Calculated properties

r2SCAN+rVV10 run on (Mg, Hf)-codoped w-GaN with Mg on 8.33% and Hf on 8.33% of cation sites, film orientation (0001), -2% biaxial strain, Ga40Mg4Hf4N48 simulation cell, one quasi-random structure (remark: this method missed its lab check) finished: ion-clamped dielectric constant perpendicular to c = 5.40, ε∞,∥ = 5.70